First-principles data

Calculations on gaseous WF5Cl⁺ (doublet, cation of: chloropentafluorotungsten) with ωB97X-D3(BJ) yield a zero-point energy of 0.372 eV, a lowest harmonic wavenumber of 114 cm-1 and a highest harmonic wavenumber of 827 cm-1.